rev-vdW-DF2 gives the band of the O-H stretch of weakly hydrogen-bonded OH bonded to Si (one mode per cell) at the reacting site after the step O-H* + O-MoOCl3* → (O)2MoOCl2* + HCl (earlier: MoOCl4 binds at O-H and loses Cl as HCl) on amorphous SiO2 surface carrying 4.1 × 10¹⁴ OH/cm² (slab model with a cell area of 1.5 nm²) (remark: one small patch, and a learned potential made the glass; the product may have lower forms) a bond length averaged over the stretching bonds of 0.985 Å.